Computed values

When the reaction O-InMe2* + H2O + H2O → O-InMe(OH)* + CH4 + H2O (co-reactant's ligand exchange; following O-H* + InMe3 → O-InMe2* + CH4; the grafted In is bonded to one O and one OH of the surface) on α-cristobalite SiO2(101) terminated by 4.9 non-geminal single silanol groups per nm² (in-plane supercell area 1.63 nm²) is calculated with ωB97M-V//r2SCAN+rVV10 (remark: not checked against measurements), the binding energy of both co-adsorbed molecules before reaction, negative if bound is -1.26 eV, the energy of reaction between isolated reactants and isolated products is -0.69 eV, the reaction energy for the lowest-energy site found, between separated reactants and separated products is -0.87 eV, the energy of reaction from isolated reactants to adsorbed products, before any product desorbs is -1.86 eV and the combined desorption energy of both gas-phase products is 1.17 eV.